Computed values

SrMgZn2 intermetallic (R-3m) by r²SCAN (remark: doubtful: it includes the strain energy of another functional's geometry) → E_f -0.17 eV/atom
CaLaCo4Ge4 (P4/mmm) by PBEsol → density of states within about 0.4 eV of the Fermi energy 0.715 states/eV per atom
Au5CuBi4 intermetallic, (110)-cut slab, ~12 Å thick, outermost Bi replaced by As by r²SCAN → work function 4.72 eV
Pt2Al3 intermetallic (P-3m1), gallium dopant on a platinum site, 1 in every 18 substituted by r²SCAN → density of states within about 0.4 eV of the Fermi energy 0.149 states/eV per atom
pyrite-type GeN2 (Pa-3) by MACE-MPA-0+D3(BJ) (machine-learned potential) → average volume per atom 8.8 Å3/atom
InAlAs2 (P3m1), (11-20) surface, 16.6 Å film by LDA → ionization potential 5.04 eV
TaAu2Cu intermetallic (P4/mmm), (110) surface plane, thickness t = 8.2 Å by r²SCAN → mean nearest-neighbour (NN) spacing 2.694 Å, geometric slab thickness excluding atomic radii 6.285 Å, minimum nearest-neighbour distance 2.644 Å
ordered CdS0.6Se0.4 (Imm2) by HSE06 → calculated largest energy gap near the Fermi level 1.674 eV, calculated HOMO-LUMO gap 1.674 eV
LaVO3 (Pnma) by PBEsol (remark: not the ground state) → density of states within about 0.4 eV of the Fermi energy 0.498 states/eV per atom, spin polarisation near the Fermi level 84.00 %, largest local magnetic moment (spin contribution) 1.493 Bohr magnetons; vs lab value: ordered moment 1.2 μB (for V)
uranium arsenide (UAs2) (P4/nmm), (100) surface plane, thickness t = 9.8 Å by BEEF-vdW (remark: doubtful: it includes the strain energy of another functional's geometry) → surface energy 1.29 J/m^2
cubic double perovskite Cl6Cs2InK, lead dopant on an indium site, 1 in every 4 substituted by r²SCAN+rVV10 → substitution energy E_sub 2.21 eV
silver sulfide (AgS2) (Fmmm), 2D form, 3 layers thick by r²SCAN+D3(BJ) → density of states within about 0.2 eV of the Fermi energy 0.108 states/eV per atom
copper thallium indium telluride (Cu2TlInTe4) (C2) by SOGGA → calculated band gap Eg 0.00 eV
platinum boride (Pt3B2) (R-3c), carbon dopant on a boron site, 1 in every 16 substituted by AM05 (remark: doubtful: it includes the strain energy of another functional's geometry) → substitution energy E_sub 3.03 eV
titanium vanadium germanide (TiVGe) (P4/nmm), silicon dopant on a germanium site, 1 in every 8 substituted by PBEsol → density of states within about 0.4 eV of the Fermi energy 0.593 states/eV per atom
HfCo2B2 (I4/mmm), Rh substituting for Co, 25% Rh by HSE06 → density of states within about 0.4 eV of the Fermi energy 0.234 states/eV per atom
cadmium mercury oxide (Cd2HgO3) (R-3m), (11-20) surface plane, thickness t = 6.8 Å by PBEsol → electron affinity χ 4.69 eV
ordered In0.125Ga0.625Al0.25N (P-4m2), phosphorus dopant on a nitrogen site (next to 1 Al and 3 Ga), 1 in every 16 substituted by PBEsol → substitution energy E_sub 2.04 eV
Sn2Pt3S3Se7 (P3m1), neutral Se vacancy (site 3 of 7), 45-atom cell, from the pure elements by HSE06 (remark: doubtful: it includes the strain energy of another functional's geometry) → ΔEf 1.19 eV
Zr2Zn3 intermetallic (Fdd2), (100) surface plane, thickness t = 6.9 Å by optPBE-vdW → work function 3.88 eV
ordered Sc0.5In0.5N (P3m1) by r²SCAN → unit-cell parameter a 3.593 Å, c lattice constant 15.95 Å
ordered Cd2Sn2.5Ge0.5O8 (P-1) by HSE06 → unit-cell parameter a 6.287 Å, lattice constant b 6.371 Å, c lattice constant 9.394 Å
iridium silicide (IrSi) (P21/c), (010) surface plane, thickness t = 15.9 Å by r²SCAN+SOC (remark: doubtful: it includes the strain energy of another functional's geometry) → surface energy 2.19 J/m^2
Ta2WMo6 intermetallic, (100)-cut slab, slab thickness of about 12 Å, indexed in the ordered cell, Mo atoms nearest the surface replaced with Nb by HSE06 → work function 3.50 eV
Sc3AuIn2 intermetallic (P4/mmm) by PET-MAD-S 1.6 (machine-learned potential) → E_f -0.63 eV/atom
In5Te2Se2S (R3m), I substituting for S, 1 in 4 by PBEsol → density of states within about 0.4 eV of the Fermi energy 0.419 states/eV per atom
Cd25Fe2S27 (I4mm), middle pair by PBEsol (remark: doubtful) → pair interaction energy (negative = attractive) 0.241 eV
hafnium silver antimonide (Hf6AgSb2), (10-10)-cut slab, slab thickness of about 13 Å, indexed in the ordered cell, Hf atoms nearest the surface replaced with Ti by HSEsol → total magnetic moment per atom 0.32 μB/atom
Zr8Au intermetallic (I4/mmm) by EAM (force field) → isotropic shear modulus μ (Hill approximation) 25.12 GPa, E_VRH 69.28 GPa, C11 141.1 GPa, C12 57.56 GPa, C13 88.12 GPa, C33 109.0 GPa
AsB8N3P4 (Pmm2) by PBEsol → K0 204 GPa
palladosilicide (Pd2Si), rhenium dopant on a silicon site (site 2 of 2), 11.1% Re doping by r²SCAN → density of states within about 0.4 eV of the Fermi energy 0.311 states/eV per atom
inverse spinel Fe3O4, rhenium dopant on an iron site (6-fold site), 8.33% Re doping by PBEsol (remark: doubtful) → density of states within about 0.4 eV of the Fermi energy 0.773 states/eV per atom, spin polarisation near the Fermi level -55.43 %, net μ_spin per cell 46.91 Bohr magnetons, largest local magnetic moment (spin contribution) 3.757 Bohr magnetons